Calculated properties

B19 WIr (Pmma), (100) surface plane, 11.1 Å slab | WC | density of states within about 0.2 eV of the Fermi level: 0.746 states/eV per atom
Cu$_3$Al (Pmmn), (100) surface plane, 4.2 Å slab | LDA | density of states within about 0.2 eV of the Fermi level: 0.427 states/eV per atom
TaSi$_3$C$_4$ (P3m1), (11-20) surface plane, 4.7 Å slab | PBE | density of states within about 0.2 eV of the Fermi level: 0.120 states/eV per atom
Fe2RhCo (Cmcm) | LDA (VWN) | density of states within about 0.2 eV of the Fermi level: 0.982 states/eV per atom | spin polarisation near the Fermi level: -72.20 % | largest spin moment on one atom: 2.906 μB
VSnS$_4$ (C2/m), two-dimensional structure, thickness of 2 layers | PBEsol | density of states within about 0.2 eV of the Fermi level: 0.402 states/eV per atom | spin polarisation near the Fermi level: 64.65 % | largest spin moment on one atom: 0.725 μB
Sc2Al, (11-20) film, about 7 Å thick | PBE | density of states within about 0.2 eV of the Fermi level: 1.333 states/eV per atom
B2 FeRh (Pm-3m), (110) surface, 12.6 Å film | RPBE | density of states within about 0.2 eV of the Fermi level: 0.817 states/eV per atom | spin polarisation near the Fermi level: -70.98 % | largest spin moment on one atom: 3.259 μB
ordered Ta$_{0.5}$Nb$_{0.5}$N (P-6m2), (11-20) surface plane, 4.4 Å slab | PBE | density of states within about 0.2 eV of the Fermi level: 0.806 states/eV per atom